| formula | case | method | remark | interatomic distance of the O–N bond [angstrom] | ω_max of the defect (harmonic, host fixed) [cm^-1] | net atomic charge of that O from Bader analysis [e] | net atomic charge of that N from Bader analysis [e] |
|---|---|---|---|---|---|---|---|
| N_O in amorphous In-Ga-Zn-O (In:Ga:Zn = 1:1:4) | charge +1, as N bonded to an O, with O bonded to In at 2.13 Å, In at 2.34 Å, and N bonded to Zn at 1.89 Å, Zn at 1.98 Å, Zn at 1.98 Å | DFT-r2SCAN | a learned potential made the glass | 1.546 | 700 | -0.87 | -0.85 |